Computed values

Compound & Symmetry & System & Functional & Remark & Result \\
\hline
Cd3ZnSeTe3 & Pmm2 & Ga substituting for Cd (next to 1 Se and 3 Te), 1 in 12 & r2SCAN & doubtful & net spin moment of the cell 0.500 μB; largest spin moment on one atom 0.116 μB \\
zirconium monogermanide (ZrGe) & Cmcm & (010) facet, 15.1 Å thick layer & HSE06 & doubtful: it includes the strain energy of another functional's geometry & surface energy 1.56 J/m² \\
SrMg$_3$La$_2$ (101) surface & P4/mmm & 15.1 Å thick layer & MS1 & doubtful: it includes the strain energy of another functional's geometry & surface energy 0.79 J/m² \\
Y$_2$PTe & Cmcm & - & PBEsol & - & volume 25.0 Å³ per atom \\
TaNbMnB$_4$ & Imm2 & - & PBEsol & - & lowest optical phonon at the zone centre (negative if imaginary) 168.6 cm⁻¹ \\
CdSn$_4$Te$_5$ (100) surface & I4/m & 14.8 Å thick layer & PBEsol & - & theoretical band gap 0.00 eV \\
LaIrSiN & P4/nmm & - & vdW-DF-cx & - & density of states within about 0.4 eV of the Fermi level 0.334 states/eV per atom \\
MgScRhPt & F-43m & (110) surface, 8.9 Å film & HSE06 & - & work function 4.15 eV \\